## an O vacancy with added H and F near the interface of amorphous Al2O3 on amorphous SiO2, 0.6 Å into the amorphous Al2O3 from interface 1
HISS results
remark: one site in one model; shallow levels aren't counted; includes a wider rearrangement of the stack
stable charge state at the VBM of amorphous Al<sub>2</sub>O<sub>3</sub>: 2 e
stable charge q with the Fermi energy at the amorphous Al<sub>2</sub>O<sub>3</sub> conduction-band edge: 0.00 e